Nb2MoZn (space group P4/mmm) was studied in PBEsol (remark: without LO-TO splitting), where its top zone-centre optical mode equals 255 cm⁻¹. NbFe4Au (space group F-43m) (lattice fixed to that of ZrFe4Au) was studied in r2SCAN (remark: without LO-TO splitting), where its top zone-centre optical mode equals 376 cm⁻¹. Within SevenNet-l3i5 (machine-learned potential), TaNbSi (space group Fmmm) (remark: without LO-TO splitting) is found to have a top zone-centre optical mode of 367 cm⁻¹. Within PET-OMAD-S+D3(BJ) (machine-learned potential), CdZn4SSe4 (space group I-4m2) (remark: without LO-TO splitting) is found to have a top zone-centre optical mode of 303 cm⁻¹.